Calculated properties

Task: estimate the r2SCAN+rVV10 result for perovskite-phase SrTiO₃ with Na occupying 4 of the Sr sites and Nb occupying 4 of the Ti sites in 8 formula units (one quasi-random cell, stress-free, space group P1) (remark: not checked against measurements).
Answer: effective number of neighbours coordinating sodium 8.4, maximum displacement d_max of Na from its ideal site 0.44 Å, average Ti bond length 1.934 Å, smallest nearest-neighbor distance around Ti 1.792 Å, effective number of neighbours coordinating titanium 5.3 and maximum displacement d_max of Ti from its ideal site 0.22 Å